{"compound": "a-TiSi₂O₆", "system": "one triplet O2 molecule, at one cell's bottleneck, in a ring of 3 Ti, 4 Si and 7 O atoms, centred 1.98 Å from the nearest atom of the undisturbed glass, closest contact O to O 2.39 Å", "method": "rev-vdW-DF2 on r2SCAN+rVV10 geometries", "remark": "not checked against measurements; a learned potential made the glass; the search can miss sites where the gas takes an electron or reacts", "permeation activation energy E_P (maximum along the most favorable pathway through the glass, measured from the free gas) [eV]": 0.66, "percolation barrier for diffusion through the glass, measured from the deepest site [eV]": 0.93}
{"compound": "zircon-type HfSiO₄", "system": "N-on-O substitution adjacent to an Y-on-Hf substitution, charge-state-specific ground-state geometry", "method": "DD-r2SCAN", "remark": "the pair may not be bound; the supercell may bias an open shell's anisotropy; not checked against measurements", "P_min (q = -1, E_F at VBM), lowest principal value of the elastic dipole tensor P_ij (P > 0 for expansion) [eV]": 15.3, "P_2 (principal elastic dipole components ordered P_1 ≤ P_2 ≤ P_3, positive = expansive), q = -1, E_F = E_VBM [eV]": 17.6, "largest principal value of the elastic dipole tensor in charge state -1 with the Fermi level at the VBM (positive for lattice expansion) [eV]": 21.0}
{"compound": "Pt-Al compound PtAl₂", "space_group": "No. 225", "system": "Mo-on-Pt substitution", "method": "PBEsol on r2SCAN geometries", "remark": "not checked against measurements", "dissolution energy of Mo with elemental bulk Mo and Pt as reference states [eV]": 4.44}
{"compound": "the aqueous cleavage of the Si-N bond of Si(NH2)3-N(SiH3)2 (a cluster model of silicon nitride) by H2O2 (keeping its O-O bond)", "system": "3 further explicit waters, etchant at 1 mol/L, associative path", "method": "r2SCAN-D4/SMD//B3LYP-D4", "remark": "this method missed its lab check", "G(reactant complex) − G(separated reactants) at 25 °C [kJ mol⁻¹]": 4.1, "ΔG‡(TS1) vs. separated reactants (Si–O formation, 25 °C) [kJ mol⁻¹]": 45.4, "free energy of intermediate 1 (adduct) at 25 °C with respect to the separated reactants [kJ mol⁻¹]": -12.0, "ΔG of TS2 vs. separated reactants (H transfer, 25 °C) [kJ mol⁻¹]": 0.4, "Gibbs energy ΔG of the 2nd intermediate (addition complex) relative to the infinitely separated reactants at 25 °C [kJ mol⁻¹]": -10.9, "G(TS3) − ΣG(isolated reactants) for Si–O bond making with H transfer at 25 °C [kJ mol⁻¹]": 29.2}
{"compound": "alpha-Al₂O₃", "system": "Ca-on-Al substitution adjacent to a Hf-on-Al substitution, charge-state-specific ground-state geometry", "method": "DFT-HSE06", "remark": "the supercell may bias an open shell's anisotropy; not checked against measurements", "CTL (+1/0) referenced to the valence band edge, cell volume changed hydrostatically by -1.5% [eV]": 0.691, "CTL (+1/0) referenced to the valence band edge, cell volume changed hydrostatically by +1.5% [eV]": 0.719, "CTL (+1/0) referenced to the valence band edge, -2% in-plane biaxial strain on (001) [eV]": 0.707, "CTL (+1/0) referenced to the valence band edge, +2% in-plane biaxial strain on (001) [eV]": 0.502, "(+1/0) charge transition level above the VBM at -1% strain under uniaxial stress along [100], most favorable defect orientation [eV]": 0.722, "(+1/0) charge transition level above the VBM at +1% strain under uniaxial stress along [100], most favorable defect orientation [eV]": 0.696}
{"compound": "H interstitial in amorphous In-Ga-Zn-O (In:Ga:Zn = 2:1:3)", "system": "number of atoms: 162, sample index: 3", "method": "r2SCAN + transition-state theory", "remark": "a learned potential made the glass; not checked against measurements", "kinetic isotope effect for diffusion, D_H/D_D, at 100 °C": 1.6}
{"compound": "elementary step SiHF₂* → SiF₂* + H* on the Si-terminated ZrSi₂(021) surface, axes c < a < b", "method": "r2SCAN+rVV10//rev-vdW-DF2", "remark": "not checked against measurements", "reaction energy relative to isolated adsorbed species, without coadsorbate interactions [eV]": -0.47}
{"compound": "an O vacancy near the interface of amorphous SiO2 on β-Ga2O3(-201)", "system": "0.4 Å into the amorphous SiO2 from interface 2, at a site bonded to 2 Ga + 1 Si, Fermi level at the VBM of β-Ga2O3, against O2 molecules", "method": "HISS", "remark": "one site in one model; not checked against measurements", "ΔH_f (q = +2) [eV]": -3.70, "ΔH_f (q = +1) [eV]": 0.50, "ΔH_f (q = 0) [eV]": 4.99}
{"compound": "amorphous In-Ga-Zn-O (In:Ga:Zn = 1:3:2)", "system": "O atom (neighbours Ga at 1.78 Å (which has 4 O), In at 2.04 Å (5 O), In at 2.13 Å (5 O)), pristine structure from quench run 8, 1 eV line broadening, absolute energy scale set by the measured peak of ZnO", "method": "r2SCAN with a full core hole", "remark": "such values missed their lab check; a learned potential made the glass", "rising-edge energy at 0.25 Mb in the O K-edge absorption spectrum [eV]": 531.97, "intensity-weighted mean energy of the O K-edge absorption (528–548 eV) [eV]": 538.81, "energy of the 1st of 3 peaks in the oxygen K-edge X-ray absorption spectrum [eV]": 533.7, "E_peak (O K-edge XAS, 2nd of 3 peaks) [eV]": 535.8, "energy position of peak 3 of 3 in the O K-edge absorption spectrum [eV]": 538.1}
{"compound": "amorphous In-Zn oxide (In:Zn = 1:1)", "system": "O atom (neighbours Zn at 1.90 Å (which has 4 O), Zn at 1.95 Å (4 O), Zn at 1.99 Å (4 O), In at 2.25 Å (5 O); 2.86 Å from the defect) at interstitial H (charge -1; as H on metal; nearest metals In at 1.8 Å, In at 2.7 Å, Zn at 2.9 Å, In at 2.9 Å and Zn at 3.5 Å)", "method": "LAK ΔSCF on r2SCAN geometries", "remark": "not checked against measurements; a learned potential made the glass; the structure isn't a minimum in HSE06; usually not the lowest form at this charge; without the cell's charged background, about 0.2 eV higher per unit of positive charge", "O 1s XPS binding energy shift vs. the mean over O atoms in the defect-free film [eV]": -0.09}
{"compound": "N DB with two Si back bonds near the Si₃N₄/Al₀.₂₅Ga₀.₇₅N interfaces on the polar faces", "system": "5.3 Å into amorphous Si₃N₄ from interface 1 (metal-polar Al₀.₂₅Ga₀.₇₅N(0001)/Si₃N₄)", "method": "HISS", "remark": "one site in one model; shallow levels aren't counted", "equilibrium charge state with E_F = E_VBM of Al₀.₂₅Ga₀.₇₅N [e]": 1, "stable charge q at the Al₀.₂₅Ga₀.₇₅N conduction-band edge Fermi level position [e]": -1}
{"compound": "zinc-blende GaP", "system": "Au-on-Ga substitution, charge -1, spin 1/2, about Cs symmetry, nucleus: Ga with 4 P at 2.32 to 2.37 Å, 5.95 Å from the atom with the most spin", "method": "DFT-HSE06", "Voronoi spin population of the atom [electrons]": 0.011, "integrated s spin density inside the atomic PAW sphere [electrons]": 0.003, "p-projected spin magnetization within the atom's PAW sphere [electrons]": 0.009, "d-projected spin magnetization within the atom's PAW sphere [electrons]": 0.002}
{"compound": "monoclinic Ga₂O₃", "system": "Fe-on-Ga substitution adjacent to a Si-on-Ga substitution, charge-state-specific ground-state geometry", "method": "DFT-r2SCAN", "remark": "the supercell may bias an open shell's anisotropy; not checked against measurements", "dE_f/dε_∥ ((001) biaxial strain, tension positive, charge state +1, E_F = E_VBM) [meV/%]": 31, "linear coefficient of E_f(ε) for uniaxial stress in the [100] direction, ε > 0 in tension, charge state +1, ε_F at the VBM [meV/%]": -2}
{"compound": "Zn_Hf point defect close to the interface of amorphous HfO₂ on amorphous InGa₃Zn₂O₈", "system": "1.0 Å deep in the a-HfO₂ layer measured from interface 1, bonded to 5 O", "method": "TASK", "remark": "one site in one model; the glass itself may hold the carrier; involves a charge at which the stack's own anions bond to each other; the same calculation in HSE06 missed its lab check", "thermodynamic transition level ε(+1/0) relative to the valence band maximum of amorphous InGa₃Zn₂O₈ [eV]": 0.60}
{"compound": "Ta₂AlC (tantalum aluminum carbide)", "space_group": "No. 194", "system": "Ir diffusion by exchange with a vacancy, substitutional on the Al site, paired with V_Al", "method": "RPBE on r2SCAN geometries", "remark": "not checked against measurements; activation energies built on it missed their lab check", "in-plane migration barrier, (001) plane [eV]": 0.80, "energy of the highest solute–vacancy exchange transition state above the lowest-energy solute–vacancy pair [eV]": 0.80}
{"compound": "W-for-Cu substitution at the coincidence-site-lattice interface of θ-CuAl₂(001) (Al-terminated) and α-quartz SiO₂(0001) (O-terminated)", "system": "lowest-energy site, one solute atom per 1.08 nm², 3:5 surface unit cell match, twist angle 15°, SiO₂ strain 3.5% and -0.4%", "method": "DFT-r2SCAN", "remark": "an idealized interface, with no sites tried inside the SiO2; the partner has distorted", "d_min(W-Al) at the W solute [Å]": 2.50, "d_min(W-Cu) at the W solute [Å]": 2.67, "Bader charge of the W solute [e]": -3.60, "atomic volume of the W solute (Voronoi) [Å³]": 15.0}
{"compound": "hydroxylated wz-ZnO(0001) (5.6 μ-OH nm⁻²)", "system": "reacted GaEt3 (split into C4H10Ga (on O) and C2H5 (on Zn)), coverage = 0.92/nm2", "method": "r2SCAN on r2SCAN+rVV10 geometries", "remark": "the slab has an unscreened polarization field; other products may be lower", "ΔE_vac relative to the adsorbate-free surface [eV]": 1.44}
{"compound": "gaseous SiPhCl2", "system": "name: dichloro(phenyl)silicon", "method": "binary-encounter-Bethe (BEB) theory on G0W0 levels//ωB97X-D3(BJ)", "remark": "not checked against measurements", "total electron ionization cross section at 10 eV [Å²]": 0.308, "total electron ionization cross section at 12 eV [Å²]": 1.22, "total electron ionization cross section at 15 eV [Å²]": 4.03, "total electron ionization cross section at 20 eV [Å²]": 9.45, "total electron ionization cross section at 30 eV [Å²]": 17.0, "total electron ionization cross section at 50 eV [Å²]": 22.8}
{"compound": "reaction of CuI with H₂O₂ to form Cu(OOH) and HI in the gas phase", "method": "ωB97X-D3(BJ)", "newly formed Cu–O bond distance in product 1 [Å]": 1.82, "MBO of the newly formed Cu–O bond in product 1": 0.86, "Hirshfeld partial charge on the Cu atom of the first product [e]": 0.43, "distance between the newly bonded H and I atoms in the second product [Å]": 1.61, "Mayer's bond order for the new hydrogen-iodine bond in the second-listed product": 0.99}
{"compound": "ZB GaAs", "system": "Ti interstitial defect, charge +2, spin 1, about C3v symmetry, nucleus: As with 4 Ga at 2.38 to 2.47 Å, 5.05 Å from the atom with the most spin, mean of 3 alike", "method": "DFT-HSE06", "arsenic-75 quadrupolar coupling constant C_Q [MHz]": 53.0, "EFG asymmetry parameter η": 0.02, "Voronoi spin population of the atom [electrons]": -0.001, "integrated s spin density inside the atomic PAW sphere [electrons]": 0.001, "p-projected spin magnetization within the atom's PAW sphere [electrons]": -0.001}
{"compound": "the reaction CHCHCCO* → CHCHC* + CO* on Rh(100)", "method": "harmonic transition-state theory on optB88-vdW//rev-vdW-DF2", "remark": "the same calculation in rev-vdW-DF2 missed its lab check on barriers", "log₁₀ of the forward rate constant k_f (s⁻¹) at 200 °C": 7.9, "log₁₀ of the forward rate constant k_f (s⁻¹) at 300 °C": 8.8, "log₁₀ of the forward rate constant k_f (s⁻¹) at 400 °C": 9.5, "log10 of the reverse rate constant in s⁻¹ at 300 °C, per site at unit coverages": 3.3}
{"compound": "Ni(cyclo[CCHCHCHCH]) adsorbed on Si-terminated NiSi2(111) precovered with 15.6 Ni per nm²", "system": "1.15 nm² cell", "method": "optB88-vdW//rev-vdW-DF2", "remark": "the same calculation in rev-vdW-DF2 missed its lab check on clean surfaces", "E_form (ref. Ni(s), CH₄(g), H₂(g)) [eV]": 5.53}
{"compound": "the 180° domain wall on (010) in polar orthorhombic (Pca21) Zr0.875Ce0.125O2", "system": "with the tetragonal pattern kept and the polar layers in register, one random arrangement of 216 sites", "method": "r2SCAN on r2SCAN+rVV10 geometries", "remark": "not checked against measurements; the walls aren't all flat", "domain-wall energy [mJ/m²]": 177}
{"compound": "TaSi2", "space_group": "P6222", "system": "Pd migration by the vacancy mechanism, on Ta's site, paired with a vacancy of Ta", "method": "optB86b-vdW on r2SCAN geometries", "remark": "not checked against measurements; an upper bound; activation energies built on it missed their lab check", "migration energy for three-dimensional diffusion [eV]": 5.17, "energy of the highest solute–vacancy exchange transition state above the lowest-energy solute–vacancy pair [eV]": 4.57}
{"compound": "amorphous SiOCN with 11% H (modelled as Si40O40N18C10H14)", "system": "reaction Si-N + HBr → Si-Br + H-N of one molecule with one Si-N bond, at one 1.75 Å bond picked for a low transition state and for a low product, with the attacked Si bonded to 2 O and 2 N, and the leaving N to 3 Si at angles of 125° and 126° to the bond", "method": "r2SCAN+rVV10", "remark": "the glass is a bond-switching model", "calculated band gap at Γ of the host cell before the molecule is added [eV]": 4.34, "calculated cell bandgap at the Γ point with the molecule adjacent, prior to reaction [eV]": 4.35, "calculated HOMO–LUMO gap of the product cell at Γ [eV]": 4.43}
{"compound": "Ti5Si3", "space_group": "P63/mcm", "system": "K on Si's site, rich limits set by the pure elements or spontaneous vacancies, ignoring other compounds", "method": "RPBE on r2SCAN geometries", "remark": "not checked against measurements", "defect formation energy of dissolved K, Ti-rich chemical potentials, bulk K reference [eV]": 6.11, "defect formation energy of dissolved K, Si-rich chemical potentials, bulk K reference [eV]": 8.11}
{"compound": "freestanding (0001)-oriented film of wurtzite ZnO (P63mc, 7 cation layers thick)", "system": "2×2 slab, 2 OH⁻ on the positive face and 2 H⁺ on the negative face, 1 Be on the Zn sublattice per 36 Å² cell, in the outermost cation layer next to the OH⁻-covered face", "method": "r2SCAN+rVV10", "remark": "not checked against measurements; sensitive to the arrangement of H; the k-mesh can miss a band edge", "ionization potential of the positively poled surface [eV]": 5.26, "ionisation potential at the negatively polarised face [eV]": 4.69, "EA (positive polar face) [eV]": 3.98, "electron affinity (EA) on the face with negative polarisation charge [eV]": 3.41, "calculated band gap (counting any surface states) [eV]": 1.3}
{"compound": "O interstitial near the Al₂O₃–Si(001) interface", "system": "0.5 Å into the amorphous Al2O3 from interface 2, the lower (001) face of Si against Al2O3, bonded to 2 Si at charge 0, bonded to 3 Al at charge -2", "method": "HISS", "remark": "one site in one model; includes a wider rearrangement of the stack; the defect moves or rebonds away from this site; not converged with the cell's size; its depth differs with its charge; the same calculation in HSE06 missed its lab check", "trap energy E_T − E_V for the 0/-2 transition, referenced to the Si valence band [eV]": 0.84}
{"compound": "a-In-Zn-O (cation ratio In:Zn = 1:5)", "system": "Zn atom (bonded to 4 O; 2.31 Å from the defect) at interstitial H (charge +1; as a hydroxyl; nearest metals Zn at 2.3 Å, Zn at 2.3 Å, Zn at 2.6 Å, Zn at 2.6 Å and Zn at 2.7 Å)", "method": "HSE06 on r2SCAN geometries", "remark": "such values missed their lab check; a learned potential made the glass; the sign means little, as η is near 1", "nuclear quadrupole coupling constant C_Q of ⁶⁷Zn [MHz]": 13.6}
{"compound": "Zn_Hf point defect close to the interface of amorphous HfO₂ on amorphous InGaZn₄O₇", "system": "1.9 Å deep in the a-HfO₂ layer measured from interface 2, bonded to 8 O", "method": "DFT-r2SCAN", "remark": "one site in one model; shallow levels aren't counted; includes a wider rearrangement of the stack", "stable defect charge at E_F − E_V = 0, with E_V that of a-InGaZn₄O₇ [e]": 0.00, "q at E_F = E_CBM of amorphous InGaZn₄O₇ [e]": -2}
{"compound": "monoclinic ZrO2", "space_group": "P21/c", "system": "Mg on Zr's site next to Ti on Zr's site, charge -1, spin 1/2, about C1 symmetry, nucleus: O with 3 Zr at 2.03 to 2.18 Å, 2.93 Å from the atom with the most spin", "method": "r2SCAN on HSE06 geometries", "remark": "this charge is never the stable one; in a test radical the isotropic part was over 25% off the all-electron value", "isotropic hyperfine parameter a for ¹⁷O [MHz]": -4.98, "anisotropic ¹⁷O hyperfine coupling constant b (A∥ = a + 2b) [MHz]": -5.17}
{"compound": "a-Ga-Zn-O (cation ratio Ga:Zn = 1:2)", "system": "O atom (neighbours Zn at 1.94 Å (which has 4 O), Zn at 1.96 Å (4 O), Zn at 2.12 Å (4 O), Zn at 2.12 Å (4 O)), pristine structure from quench run 1, 1 eV line broadening, absolute energy scale set by the measured peak of ZnO", "method": "LAK with a full core hole on r2SCAN geometries", "remark": "such values missed their lab check; a learned potential made the glass", "rising-edge energy at 0.25 Mb in the O K-edge absorption spectrum [eV]": 531.65, "intensity-weighted mean energy of the O K-edge absorption (528–548 eV) [eV]": 538.25, "energy of the 1st of 2 peaks in the oxygen K-edge X-ray absorption spectrum [eV]": 533.8, "E_peak (O K-edge XAS, 2nd of 2 peaks) [eV]": 544.9}